{"formula": "loss of one H atom from adsorbed CCHCHCHCHCC to the Ru(10-15) surface, leaving CCHCHCCHCC* and H*", "xc": "harmonic transition-state theory on rev-vdW-DF2", "remark": "this method missed its lab check on barriers", "lg(k_fwd/s⁻¹) at 200 °C": 9.3, "lg(k_fwd/s⁻¹) at 300 °C": 10.0, "lg(k_fwd/s⁻¹) at 400 °C": 10.6, "log10 of the site-normalized backward rate constant in s⁻¹ at unit coverages, 300 °C": 5.0}